First-principles data

* orthorhombic silicon carbodiimide nitride in Aea2, Sn dopant on a Si site: HSE06 (remark: a further charge may be stable) upper limit of the stable charge-state range 0.00 e, lowest charge state that is stable -2 e